Simulation summary

DD-RSH-CAM predicts that a Cu-on-Cd substitution in zinc-blende CdTe has a distance from the Cu atom to its nearest neighbour, Te (charge 0) of 2.68 Å, a displacement of the Cu atom from the lattice site (charge 0) of 0.03 Å, a distance from the Cu atom to its nearest neighbour, Te (charge -1) of 2.63 Å and a displacement of the Cu atom from the lattice site (charge -1) of 0.03 Å.
DD-RSH-CAM predicts that interstitial Cu in trigonal Te [P3121] has a distance from the Cu atom to its nearest neighbour, Te (charge +1) of 2.64 Å.
HSE06 hybrid DFT predicts that Cu on Mo's site in free-standing monolayer 2H-MoTe2 (remark: such sites, shapes and spins missed their lab check) has a distance from the Cu atom to its nearest neighbour, Te (charge -1) of 2.51 Å, a Bader charge of the Cu atom (charge -1) of 0.13 e, a distance from the Cu atom to its nearest neighbour, Te (charge -2) of 2.50 Å and a Bader charge of the Cu atom (charge -2) of 0.14 e.